| formula | symmetry | case | functional | remark | result | experiment |
|---|---|---|---|---|---|---|
| wurtzite AlP | - | (10-10) facet, slab thickness = 10.1 Å | MS2 | doubtful: it includes the strain energy of another functional's geometry | surface formation energy 0.94 J m-2 | - |
| tetragonal AgInSe2 | - | (110) facet, slab thickness = 10.7 Å | DFT (r2SCAN) | - | conduction band minimum below the vacuum level 4.56 eV | - |
| SrPtAs | P63/mmc | - | revPBE | doubtful | electronic density of states near the Fermi level (within about 0.4 eV) 0.543 states/eV per atom | - |
| WReS2TeSe | Pm | - | r²SCAN+rVV10 | doubtful: it includes the strain energy of another functional's geometry | ΔH_mix relative to WReS2Se2 (Pm) and WReS2Te2 (Pm) -2.041 meV atom⁻¹ | - |
| ReSTe | R3m | 2D form, 1-layer | PBE+D3(BJ) | - | mean distance to the closest neighbouring atom 2.510 Å; vertical height h between the lowest and highest atoms 3.574 Å; a-axis lattice constant 3.209 Å | - |
| In3P2Sb | Imm2 | (010) surface, 6.4 Å film | hybrid DFT (HSE06) | - | computed bandgap 0.68 eV | - |
| 2H-MoTe2 | P6_3/mmc | 2D form, 1-layer | optB88-vdW | doubtful: it includes the strain energy of another functional's geometry | ΔE_f -0.07 eV atom⁻¹ | - |
| Ga2AlP2As | P3m1 | (11-20) facet, slab thickness = 3.9 Å | r²SCAN+D3(BJ)-ATM | doubtful: it includes the strain energy of another functional's geometry | surface formation energy 0.80 J m-2 | - |
| MgAl3 | Cmmm | point defect Pb(Al) (next to 8 Al and 4 Mg), 1 of 24 replaced | PET-MAD-S 1.6 (machine-learned potential) | - | ΔE_sub 0.69 eV | - |
| LaI2 | I4/mmm | 2D form, 3L | r²SCAN+rVV10 | - | computed bandgap 0.00 eV | bulk LaI2 (I4/mmm): band gap = 0 eV (metallic, no gap) |
| BaNaP6 | Cm | Hf substituting for Na, 1 in 4 | DFT-PBE | - | a-axis lattice constant 9.285 Å; lattice parameter b 7.236 Å; c 6.143 Å; average of the 4 shortest interatomic distances from the doping site 2.653 Å; relative variation of the volume per atom 0.197 % | - |
| SnSi4Ge2C3 | Imm2 | - | revPBE | doubtful: it includes the strain energy of another functional's geometry | ΔH_mix relative to SnSi4Ge5 (Imm2) and SnSi4C5 (Imm2) 342.6 meV atom⁻¹ | - |